{"formula": "Mo(110) (clean surface)", "case": "reaction MoO2Cl2 → MoO2Cl* + Cl* at a full inhibitor layer of pivalic acid (bound by tBuCOOH → C5H9O* + O* + ½ H2; 2.6 per nm²), lateral cell area 1.54 nm², under 10 Pa of gas", "xc": "transition-state theory on rev-vdW-DF2//r²SCAN+rVV10", "remark": "not checked against measurements; from a constrained structure, not a true saddle; the product can fall back, so it assumes a further step that takes 1 s; the top may be a constrained point on the way into the layer; with estimated vibrations", "log10 of the net turnover frequency in s⁻¹ at 250 °C, neglecting competing reactions": -5.5, "log10 of the net turnover frequency in s⁻¹ at 400 °C, neglecting competing reactions": -7.5, "log10 of the net turnover frequency in s⁻¹ at 550 °C, neglecting competing reactions": -8.7}
{"formula": "model SiOCH: methylated a-SiO2, 2.8 Si-CH3 nm⁻², 1.4 OH nm⁻²", "case": "full inhibitor layer of FC6H4NH2 (bound by FC6H4NH2 → C6H5NF* + H*, opening a bond of the surface), surface cell area 1.45 nm², 3.4 molecules nm⁻²", "xc": "HSE06-D3(BJ)//r²SCAN+rVV10", "remark": "r2SCAN+rVV10 missed its lab check on layers' densities and losses; one patch of a glass that a learned potential made; the slab may have a lower form; this layer may not form", "mean reaction energy per molecule [eV]": -0.58, "reaction energy for reinstating the most weakly bound molecule in the layer [eV]": -0.28}
{"formula": "reaction SnH(CH=CH2)(g) + e⁻ → SnH⁻(g) + C2H3(g)", "xc": "B2GP-PLYP-D3(BJ)//ωB97X-D3(BJ)", "remark": "not checked against measurements", "thermodynamic threshold (T = 0 K) [eV]": 1.69}
{"formula": "silicon-I", "case": "complex formed by an interstitial oxygen atom and a substitutional aluminum atom, charge 0, spin 1/2, about Cs symmetry, nucleus: Si with 4 Si at 2.35 to 2.36 Å, 3.64 Å from the atom with the most spin", "xc": "PBEsol on HSE06 geometries", "remark": "this charge is never the stable one; probably depends on the cell's size; sensitive to the k-mesh; the isotropic part lacks core polarization", "Si-29 contact hyperfine constant [MHz]": -12.0, "anisotropic ²⁹Si hyperfine constant b (A∥ = a + 2b) [MHz]": -4.43}
{"formula": "the aqueous conversion of [Hf(SO4)(H2O)7]²⁺ (square antiprismatic, singlet, ligand bound by 1 sulfuryl O) to [Hf(HSO4)(OH)(H2O)6]²⁺ (square antiprismatic, singlet, ligand bound by 1 sulfuryl O, protonated at sulfuryl O)", "case": "balanced by liquid water; ligand, in any protonation state: sulfate", "xc": "PBE0-D3(BJ)/SMD//B3LYP-D4 with no outer waters", "remark": "not checked against measurements", "standard Gibbs energy change at 25 °C [kJ mol⁻¹]": 12.1}
{"formula": "pristine a-InGaZnO4 after adsorption of 6.9 H/nm²", "case": "1.16 nm² surface cell", "xc": "r²SCAN+rVV10", "remark": "a rebuilt layer, which a real surface needn't reach; one patch of a glass that a learned potential made", "Q_Bader (mean) of added H bound to 1 O [e]": 0.61, "average H–O bond length of added H bonded to 1 O [Å]": 0.983}
{"formula": "intralayer Fe interstitial in free-standing monolayer 2H-WS2", "xc": "r²SCAN+rVV10 + spin-orbit coupling", "remark": "the same atoms are lower as another defect; one charge is never the lowest in HSE06 (negative U); such values missed their lab check", "(1+/0) charge transition level above the VBM [eV]": 0.68, "(1+/0) charge transition level below the CBM [eV]": 1.03, "ε(+1/0) − E_vac [eV]": -5.04, "(0/1-) charge transition level above the VBM [eV]": 1.12, "(0/1-) charge transition level below the CBM [eV]": 0.59, "ε(0/-1) − E_vac [eV]": -4.60}
{"formula": "polar orthorhombic HfO2 whose cation sites are 6.25% Gd and 3.12% Ce, with 1.56% of the O sites vacant to compensate", "case": "fully relaxed (zero stress), one Hf29Gd2CeO63 SQS realization, single ferroelectric domain, Voigt axes 1 ∥ long lattice vector and 3 ∥ P counted from fluorite", "xc": "hybrid DFT (HSE06)", "remark": "not checked against measurements", "elastic stiffness coefficient c44 (Voigt notation) [GPa]": 88, "elastic stiffness coefficient c55 (Voigt notation) [GPa]": 76, "elastic stiffness coefficient c66 (Voigt notation) [GPa]": 114}
{"formula": "orthorhombic disilicon dinitride oxide", "sg": "Cmc21, No. 36", "case": "complex formed by an interstitial hydrogen atom and an interstitial hydrogen atom, charge +1, spin 1/2, about C1 symmetry, nucleus: N with 3 Si at 1.72 to 1.73 Å, 2.46 Å from the atom with the most spin", "xc": "hybrid DFT (HSE06)", "remark": "this charge is never the stable one", "¹⁴N isotropic hyperfine coupling constant [MHz]": 7.83, "nitrogen-14 anisotropic hyperfine parameter (A∥ − a)/2 [MHz]": 2.83, "e²Qq/h (¹⁴N) [MHz]": -2.03, "ηQ": 0.04, "atomic spin population (Voronoi partitioning) [electrons]": 0.047, "s-projected spin magnetization within the atom's PAW sphere [electrons]": 0.003}
{"formula": "splitting of a free BClI molecule into neutral BI and Cl fragments", "xc": "B2GP-PLYP-D3(BJ)//ωB97X-D3(BJ)", "remark": "not checked against measurements", "bond dissociation energy at 0 K [eV]": 3.79}
{"formula": "(111)-oriented CoSi2 with a bare surface ending in the atomic planes Si, Co, Si", "case": "surface Co atom (bonded to 7 Si, and to S of the adsorbate; 0.4 Å below the adsorbate-free surface's top heavy atom) beside reacted SF4 (split into FS (on Co and Si) and 3 × F (on Si)), θ = 0.91 nm⁻²", "xc": "RPBE ΔSCF on r²SCAN+rVV10 geometries", "remark": "its lab check passed, but had no case like this; its calibration, in a metal, may not carry over; other products may be lower", "Co 2p3/2 BE (vs. EF, one-point calibration to experiment) [eV]": 778.72}
{"formula": "gas-phase reaction HfCpCl3 + HOSiH2OSiH2OH → Hf(OSiH2OSiH2OH)CpCl2 + HCl", "case": "path: proton relay through the neighboring OH; second reactant: a molecular model of a pair of neighbouring silanols; surface modeled: silica", "xc": "ωB97M-V//ωB97X-D3(BJ)", "Eckart κ(T) for the highest transition state at T = 100 °C": 1, "Eckart κ(T) for the highest transition state at T = 200 °C": 1, "Eckart κ(T) for the highest transition state at T = 300 °C": 1, "Eckart κ(T) for the highest transition state at T = 400 °C": 1}
{"formula": "gaseous InH3(SMe2)", "case": "name: (dimethyl sulfide)trihydridoindium", "xc": "r²SCAN-D4//ωB97X-D3(BJ)", "remark": "not checked against measurements", "vertical ionization energy [eV]": 9.11, "AEA to a weakly bound anionic complex of fragments [eV]": 0.44, "anion VDE (anion is a weakly bound complex of fragments) [eV]": 3.50}
{"formula": "gas-phase reaction SiMe(OH)3 → SiMe(OH)2 + OH", "xc": "a collision-limit estimate on CCSD(T)//PBE0-D3(BJ)", "remark": "not checked against measurements", "upper limit of log10 k∞ (k∞ in s⁻¹) at 200 °C": -44.4, "upper limit of log10 k∞ (k∞ in s⁻¹) at 300 °C": -33.5, "upper limit of log10 k∞ (k∞ in s⁻¹) at 400 °C": -25.8}
{"formula": "cubic aluminum antimonide", "sg": "F-43m, No. 216", "case": "germanium replacing aluminum, charge +1, defect conc. 1E20 cm-3, w/o free-carrier scattering", "xc": "HSE06 (partly with r²SCAN force constants) + T-matrix and Boltzmann transport", "remark": "the same calculation in r2SCAN missed its lab check on dopants that give free carriers", "mean phonon-defect scattering rate at 0.5 THz (mass perturbation only) [ns⁻¹]": 0.0092, "mean phonon-defect scattering rate at 1 THz (mass perturbation only) [ns⁻¹]": 0.21, "mean phonon-defect scattering rate at 1.5 THz (mass perturbation only) [ns⁻¹]": 2.8, "mean phonon-defect scattering rate at 2 THz (mass perturbation only) [ns⁻¹]": 12, "mean phonon-defect scattering rate at 3 THz (mass perturbation only) [ns⁻¹]": 7.3}
{"formula": "the aqueous cleavage of the Si-O bond of Si(OH)3-OH by HF2⁻", "case": "no further explicit waters, etchant at 1 mol/L, associative path", "xc": "LC-ωPBE-D3(BJ)/SMD//B3LYP-D4", "remark": "this method missed its lab check; with so few waters the separated reactants lie too high, so the etchant seems too reactive", "Gibbs free energy of association of the separated reactants into the reactant complex at 25 °C [kJ mol⁻¹]": -2.4, "relative Gibbs energy of TS1 (Si-F formation, 25 °C, separated reactants taken as zero) [kJ mol⁻¹]": 37.7, "free energy of the adduct intermediate relative to the isolated reactants at 25 °C [kJ mol⁻¹]": 17.6, "G(TS2) − G(separated reactants) for Si–O bond breaking with H transfer at 25 °C [kJ mol⁻¹]": 28.0, "relative Gibbs energy of the post-reaction complex (25 °C, separated reactants as zero) [kJ mol⁻¹]": -18.8}
{"formula": "(100) surface of Si0.5Ge0.5 with each dimer capped by OH at silicon and H at germanium, the groups alternating sides along the row", "case": "O atom (bonded to 2 Si of the surface; one of 3 alike) of reacted O3 (split into 3 × O (on Si)), θ = 0.82 nm⁻²", "xc": "PBEsol ΔSCF on r²SCAN+rVV10 geometries", "remark": "one random arrangement of the alloy; other products may be lower", "O 1s core ionization energy (relative to the vacuum level of the surface with no adsorbate, calibrated using one experimental peak) [eV]": 535.50}
{"formula": "3-atom Mo nanocluster on a single-layer 1T-SnS2 nanosheet", "case": "unreacted with the surface", "xc": "rev-vdW-DF2", "remark": "the same calculation in r2SCAN+rVV10 missed its lab check; a much lower form may have been missed; rests on an intact structure that is metastable against reacting with the surface; the flat form isn't level", "energy of the heaped or upright form less the flat-lying form [eV]": 1.56}
{"formula": "the gas-phase reaction AlF3(PMe3) → AlF3 + PMe3", "xc": "a collision-limit estimate on ωB97M-V//PBE0-D3(BJ)", "remark": "not checked against measurements", "upper limit of log10 k∞ (k∞ in s⁻¹) at 200 °C": 2.0, "upper limit of log10 k∞ (k∞ in s⁻¹) at 300 °C": 4.8, "upper limit of log10 k∞ (k∞ in s⁻¹) at 400 °C": 6.7}
{"formula": "amorphous In-Ga-O with In:Ga = 3:1", "case": "O atom (bonded to 3 In and 1 Ga; to 3 In without the defect; 3.38 Å from the defect) at an O vacancy (charge +2; the missing O was bonded to 3 In and 1 Ga; nearest metals Ga at 1.9 Å, In at 2.3 Å, In at 2.5 Å, In at 2.5 Å and In at 3.4 Å)", "xc": "LAK on r²SCAN geometries", "remark": "such values missed their lab check; a learned potential made the glass; includes a lasting rearrangement of the glass", "¹⁷O quadrupolar coupling constant C_Q [MHz]": -1.91}
{"formula": "theta-alumina", "case": "complex formed by an interstitial hydrogen atom and fluorine replacing oxygen, charge 0, at a 3-fold site of O, C1 symmetry, local vibrational mode: the 2nd highest of 3", "xc": "DFT (r2SCAN)", "harmonic frequency [cm^-1]": 1698, "harmonic frequency with the defect's H replaced by D [cm^-1]": 1221}
{"formula": "Ru(0001) (clean surface)", "case": "reaction RuCp2 → C10H9Ru* + H* (by C-H scission; RuCp2 = bis(cyclopentadienyl)ruthenium) at a full inhibitor layer of (dimethylamino)trimethylsilane (bound by SiMe3(NMe2) → SiC5H14N* + ½ H2; 1.9 per nm²), less one molecule per cell,, lateral cell area 1.57 nm², under 10 Pa of gas", "xc": "transition-state theory on optB88-vdW//r²SCAN+rVV10", "remark": "not checked against measurements; other bonds change too; the inhibitors move aside, over an unknown barrier; with estimated vibrations", "log10(k_−1/s⁻¹) for the reverse step at 250 °C": 8.9, "log10 of the reaction probability per surface collision at 250 °C": 0.0}
{"formula": "monoclinic (P21/c) Hf0.5Zr0.5O2 with In on 6.25% of the cation sites and Ta on 6.25% of the cation sites", "case": "stress-free, one quasi-random Hf14Zr14In2Ta2O64 cell", "xc": "HSE06 on r²SCAN+rVV10 geometries", "remark": "not checked against measurements", "E − E_Pca2_1 [meV per formula unit]": -59.0}
{"formula": "an isolated pair of neutral Ne and S atoms", "case": "lowest electronic state found, head-on collision, by centre-of-mass energy", "xc": "scalar-relativistic MP2", "remark": "not checked against measurements", "distance of closest approach at 1000 eV [Å]": 0.3581, "distance of closest approach at 3000 eV [Å]": 0.2201}